Compound & Space group & Theory & Least principal strain coefficient in a field along the polar axis [pC/N] & Largest coupling of a shear thickness vibration [%] & Largest transverse coefficient e31,f of a clamped film [C/m²] & Largest harvesting figure e31,f²/ε [GPa] \\
\hline
CeHf2O6 & Pca21 & r²SCAN & -1.8 & 14.3 & 4.29 & 61.7 \\
NaLi3I4 & Pca2_1 & r2SCAN+rVV10 & -18.0 & 18.6 & 0.34 & 2.4 \\